Calculated properties

orthorhombic Tl2CuAuO2 in F222; r2SCAN+U; volume: 20.4 Å3/atom
Y2Zr2O7 pyrochlore; r2SCAN meta-GGA; volume: 13.1 Å3/atom
rhombohedral Nb2MoC2Cl2 in R-3m; r2SCAN+rVV10 (remark: the magnetic order is undecided); largest atom-resolved magnetic moment: 0.42 μ_B; μ0M: 0.04 T; magnitude of the spin polarization at the Fermi level: 9 %; lowest energy among non-FM spin configurations, referenced to FM: 0.0 meV per magnetic atom
rhombohedral Ti3BeB5 in R32; DFT (PBEsol); bulk resistivity at room temperature: 6.5 μΩ cm
cubic GdW2O6N in Pa-3; r2SCAN meta-GGA; enthalpy of formation: -2.43 eV/atom
triclinic BaAcScZrO6 in P1; r2SCAN meta-GGA; shear modulus G: 80 GPa; modulus of elasticity in tension: 205 GPa
Re2Os in P63/mmc; optB86b-vdW; enthalpy of formation: -0.06 eV/atom
Sr2ZnF2 in I4/mmm; r2SCAN meta-GGA; magnetization M: 0.00 μ_B/atom
CoNi2Cu in P4/mmm; r2SCAN meta-GGA; bulk elastic modulus: 199 GPa
rhombohedral CaZr2O2N2 in R-3m; HSE06 hybrid DFT; calculated energy band gap: 2.78 eV
Cu2BeSiSe4 in Pc; r2SCAN meta-GGA; mass density: 5.06 g/cc; ΔE vs. competing phases: 8 meV/atom; cohesive energy Ec: 3.80 eV/atom
rhombohedral Ti2InC in R-3m, spin-orbit: if heavy; phonons alone in r2SCAN, at 300 K; phonon-limited electrical resistivity at room temperature (r2SCAN, including any spin-orbit correction): 13.92 μΩ cm; electron mean free path λ at room temperature (r2SCAN, with any SOC correction): 14.4 nm
monoclinic MgWO4 in C2/m; r2SCAN+U; shear modulus G: 25 GPa; modulus of elasticity in tension: 70 GPa
cubic Y3SiC in Pm-3m; r2SCAN meta-GGA; bulk elastic modulus: 90 GPa
tetragonal ordered Ge0.9Si0.1 in I-4m2; HSE06 hybrid DFT; calculated direct band gap: 0.95 eV
trigonal VWCl6 in P-31m; r2SCAN+U+rVV10; calculated energy band gap: 0.96 eV
orthorhombic Zn2AsN3 in Cmc21, carriers: electrons; full matrix elements in PBEsol, on HSE06's bands; electron mobility μe (full matrix elements): 780 cm²/(V s)
rhombohedral CaHgO2 in R-3m, temperature: 300, grain: 20; r2SCAN meta-GGA; lattice thermal conductivity along the most conductive direction at room temperature (BTE, r2SCAN): 19.51 W/m-K; isotropic average of the lattice thermal conductivity tensor at room temperature without isotopic disorder (phonon Boltzmann equation, r2SCAN meta-GGA): 16.02 W/m-K; 4-phonon to total scattering rate ratio for heat-carrying modes (phonon BTE, r2SCAN, 300 K): 8.1 %; phonon mean free path at which the normalized cumulative κL reaches 0.5 (BTE with r2SCAN, T = 300 K): 44.2 nm; aa component of the lattice thermal conductivity tensor at room temperature (BTE with r2SCAN force constants): 13.90 W/m-K; b-axis lattice thermal conductivity at room temperature from the Boltzmann transport equation with r2SCAN: 13.90 W/m-K
triclinic InV2O6 in P-1; r2SCAN+U; enthalpy of formation: -2.26 eV/atom
orthorhombic NaCaLaZn3O6 in P212121; HSE06 hybrid DFT; calculated energy band gap: 3.81 eV
Pd3SnO8 in P21/c, temperature: 300; r2SCAN meta-GGA; lattice thermal conductivity along the c axis at room temperature (BTE, r2SCAN): 33.21 W/m-K
Rb2SnCl2F2 in Pnma, (010) surface; r2SCAN+rVV10; γ_surf: 0.17 J m⁻²
hexagonal Li3In7 in P63mc; r2SCAN meta-GGA; energy width of the hyperbolic regime: 0.00 eV; chroma C*: 1; L* value: 94; CIELAB a*: 0.00; b* value: 1; minimum ħω_p over polarizations: 4.49 eV
orthorhombic Zr2MnNiPt2Sb3 in Imm2; r2SCAN meta-GGA; volume: 20.5 Å3/atom